Computed values

* HfZrO4 (space group Pc), C on O's site next to Ga on Hf's site, polar orthorhombic phase, Hf and Zr in alternate (001) planes, charge +3, at a 3-fold site of O, C1 symmetry: HSE06 at r2SCAN's lattice (remark: the structure may be metastable in r2SCAN) average C–O bond length over 3 bonds to the defect C 1.413 Å